First-principles data

1. polar orthorhombic (Pca21) Hf₀.₅Zr₀.₅O₂ with Sc on 12.5% of the cation sites and compensating vacancies on 3.12% of the O sites, (001) film, +2% biaxial strain, Hf₁₄Zr₁₄Sc₄O₆₂ SQS cell, single domain, axis 1 = long axis, axis 3 ∥ P (fluorite reference): r²SCAN+rVV10 (remark: not checked against measurements) elastic constant C11 257 GPa, elastic constant C22 352 GPa, elastic constant C33 366 GPa, elastic constant C23 109 GPa, elastic constant C13 81 GPa, elastic constant C12 75 GPa
2. Lu- and Ta-codoped o-HfO₂ (Pca2₁), Lu at 3.12% and Ta at 3.12% of the cation sublattice, cell and ions relaxed to zero stress, single Hf₃₀LuTaO₆₄ SQS cell, single-domain state, 1 along the long axis, 3 along P measured from the fluorite phase: HSE06 (remark: not checked against measurements) elastic constant C11 372 GPa, elastic constant C22 419 GPa, elastic constant C33 410 GPa, elastic constant C23 132 GPa, elastic constant C13 104 GPa, elastic constant C12 141 GPa